vdW-DF3-opt2 run on K4HCl2Br (space group P2/m) finished: calculated direct gap Eg,dir = 3.894 eV